DFT results

At the HISS level, interstitial oxygen near the interface between amorphous HfO2 and monolayer WS2 (0.3 Å into the monolayer WS2 from interface 1, bonded to 3 Hf at charge +1, bonded to 3 Hf at charge -2) (remark: one site in one model; includes a wider rearrangement of the stack; the defect moves or rebonds away from this site; not converged with the cell's size; its depth differs with its charge; the same calculation in HSE06 missed its lab check) shows a 0/-2 transition energy above the valence-band top of single-layer WS2 of 1.45 eV.
At the TASK level, In-site Hf near the a-HfO2/a-In2O3 interface (3.0 Å into the amorphous In2O3 from interface 1, at a site bonded to 6 O) (remark: one site in one model; the glass itself may hold the carrier; includes a wider rearrangement of the stack; involves a charge at which the stack's own anions bond to each other; not converged with the cell's size) shows a +3/+1 CTL referenced to the VBM of amorphous In2O3 of 0.18 eV.
According to HSE06//r²SCAN+rVV10, the removal of one surface atom as AlF3(g) on hydroxylated α-Al2O3(1-102), with 4.1 terminal OH and 4.1 bridging OH per nm², after adsorbing 6.6 HF per nm² (1.22 nm² cell) (remark: not checked against measurements; a rebuilt layer, which a real surface needn't reach; an upper bound; the starting surface has a lower form) has an E_removal (easiest site found, any ligands from the surface) of 4.60 eV.
At the r²SCAN+rVV10 level, W(CO)6/AlN(10-10), clean surface (coverage 1.08 per nm², intact) (remark: at best metastable, as a reacted form is lower in r2SCAN+rVV10; a bond of the surface opens) shows a Bader net charge on the adsorbed molecule or its fragments of -1.31 e and a vacuum energy level shift on adsorption of 1.16 eV.
At the DD-r²SCAN level, the As_Ge-C_Ge complex in alpha-Ge (net spin 1 μB at charge 0 and 0 μB at charge -1) (remark: the pair isn't bound at some charges; such values missed their lab check) shows an E_abs for electron photoemission to the conduction band from q = -1 (vertical) of 0.26 eV, a vertical photoluminescence energy for hole capture at charge -1 of 0.44 eV and an E_opt (vertical), hole photoionization to the valence band from charge 0 of 0.68 eV.
According to r²SCAN+rVV10, the band of the O-H stretch of hydrogen-bonded OH bonded to Si (the highest in wavenumber of 3 such; one mode per cell) at the reacting site after the step O-H* + SiMe3(NEt2) → O-SiMe2(NEt2)* + CH4 on amorphous SiO2 with a surface OH density of 4.1 nm⁻² (1.5 nm² cell) (remark: such values missed their lab check in r2SCAN+rVV10; one small patch, and a learned potential made the glass; the product may have lower forms; rough for a hydrogen-bonded group) has an anharmonic frequency (Morse estimate) of 3233 1/cm.
According to RPBE on rescaled r²SCAN geometries, (001) cleavage with Ge replacing Si atoms at the fracture plane in tetragonal Mo1 Si2 (I4/mmm) (C11b structure, 2.44 Ge per nm² or 1 per 4 primitive cells of the plane, neutral cell, cut between atomic planes 1.33 Å apart, with Si outermost on both sides) (remark: not checked against measurements) has a change in relaxed cleavage energy per germanium atom (energy of segregation from the crystal to the cleaved surface, negative means embrittlement) of -0.95 eV, a relative change in relaxed cleavage energy compared with the pristine crystal of -8.4 % and a Griffith work of fracture after relaxation (both fracture surfaces together) of 3.98 J/m².
According to optB88-vdW on rev-vdW-DF2 geometries, an ordered monolayer of the carboxylic acid C12H24O2 (R-COOH → RCOO* + H*, R = undecyl, H* on a surface anion) on bare wurtzite ZnO(10-10) (remark: this kind of calculation missed its lab check) has a surface density that minimises the energy per adsorbed molecule (2.98, 3.98 and 4.47 compared) of 2.98 molecules/nm².
At the HSE06 level, the N_S-V_S complex in zinc-blende ZnS (F-43m) (in the lowest form on its migration path) (remark: not checked against measurements) shows a lowest principal value of the elastic dipole tensor for q = +1, E_F = E_VBM (positive = expansive) of -1.6 eV, an elastic dipole P_mid (intermediate eigenvalue, positive for outward expansion of the crystal), charge +1, E_F = VBM of -1.6 eV and a P_max(q = +1, E_F = E_VBM), largest eigenvalue of the elastic dipole tensor (positive = expansion) of 0.8 eV.
At the rev-vdW-DF2//r²SCAN+rVV10 level, PH3 on hydroxylated MgO(111) bearing 13.1 bridging OH groups per nm² (coverage 1.09 per nm², intact) (remark: not checked against measurements) shows an adsorption energy, negative when adsorption is favourable of -0.17 eV.
According to LDA, SrO in the rock-salt structure with Mg occupying 1 of the 16 Sr sites in the cell (stress-free, space group R3m, pseudocubic axes a ≤ b ≤ c, single domain at 0 K and fixed strain) (remark: not checked against measurements) has a large-signal permittivity along c over ±1 MV/cm of 17.9, an induced polarization P_ind at E = 1 MV/cm (along c, stiffer polarity) of 1.47 μC/cm2, an electrostatic energy density stored under a c-axis field of 1 MV/cm in the stiffer sense of 0.73 J/cm³, a ΔP_c at 1 MV/cm (E ∥ c, softer sense) of 1.53 μC/cm2 and a stored energy density at 1 MV/cm along c (softer field polarity) of 0.77 J/cm³.
According to RPBE//r²SCAN+rVV10, the removal of one surface atom as SiBr4(g) on β-Si3N4(10-10) after N → 3 Br substitution at 2.3 sites/nm² on the clean surface (1.32 nm² cell) (remark: not checked against measurements; a rebuilt layer, which a real surface needn't reach; an upper bound) has an E_removal (easiest site found, any ligands from the surface) of 3.49 eV.
According to r²SCAN with HSE06 band edges + a hydrogenic model with r²SCAN's band mass, Cu_i in cubic Al3 In1 P4 (P-43m) (an ordered alloy, in the growth that favours it most, with chemical potentials relative to the elements of 0 eV for Cu) (remark: a lower state may be missing; not checked against measurements) has a formation energy in the 0 charge state with the Fermi level at the valence band maximum of 2.14 eV.
At the PBEsol ΔSCF on r²SCAN+rVV10 geometries level, a surface Ti atom (bonded to 5 O, and to O of the adsorbate; 0.8 Å below the adsorbate-free surface's top heavy atom) beside intact adsorbed O3 on bare TiO2 anatase (101) surface (coverage 0.86 per nm²) (remark: its calibration, in a metal, may not carry over; less sure for a transition metal in a compound) shows a Ti 2p3/2 BE (vs. E_vac of the adsorbate-free surface, one-point calibration to experiment) of 462.94 eV.
At the LAK on r²SCAN geometries level, an H atom (neighbours Ga at 1.63 Å (which has 4 O), Zn at 2.25 Å (4 O), In at 2.42 Å (5 O); nearest O at 2.46 and 2.52 Å) at an O vacancy holding one H (charge -1; as H on metal; the missing O was bonded to 2 In, 1 Ga and 1 Zn; nearest metals Ga at 1.9 Å, Zn at 2.1 Å, In at 2.2 Å, In at 2.4 Å and In at 3.6 Å) in amorphous In-Ga-Zn oxide (In:Ga:Zn = 3:2:1) (remark: such values missed their lab check, which had only other elements; a learned potential made the glass; it may ionize in a larger cell; metals trap two of the electrons, and in HSE06 such forms are almost never as stable as charge +1) shows a nuclear quadrupole coupling constant C_Q of ²H of 0.065 MHz and a quadrupole asymmetry parameter η of 0.11.
According to r²SCAN, Ru_Si at the perfect screw dislocation in cubic Si (Fd-3m) (Burgers vector 1/2⟨110⟩, line along ⟨110⟩, core structure: glide set, reconstructed with a double period, one defect per 15.4 Å of line) has a Ru nearest-neighbour distance at the dislocation core (q = 0) of 2.33 Å, a Löwdin charge on Ru at the dislocation core in charge state 0 of 0.12 e, a distance from the dislocation core center to the most stable site, q = 0 of 3.4 Å and a ΔV/V (Voronoi) of its most favorable site in the clean core (q = 0) of 1.9 %.